Formula, Symmetry, Theory, Result
Pd8Te, #139, DFT (r2SCAN), shear modulus of elasticity 30.3 GPa; Young's modulus of elasticity 85.8 GPa; transverse contraction ratio 0.42; ρ 11.6 g/cm³; K 170 GPa; AU 6.3
MgCrIr4Ga2, P4/mmm, DFT (r2SCAN), net magnetic moment μ 0.00 Bohr magnetons per atom
Ti2WIn, #123, DFT (r2SCAN), interband part of Im ε(ω) at a photon energy of 0.5 eV 20; interband part of Im ε(ω) at a photon energy of 0.75 eV 28; interband part of Im ε(ω) at a photon energy of 1 eV 22; interband part of Im ε(ω) at a photon energy of 1.25 eV 23; interband part of Im ε(ω) at a photon energy of 1.5 eV 24; interband part of Im ε(ω) at a photon energy of 2 eV 23
KNa2AsO4, #31, DFT (r2SCAN), closest As–O contact distance 1.69 angstrom; closest Na–O contact distance 2.27 angstrom; closest K–O contact distance 2.72 angstrom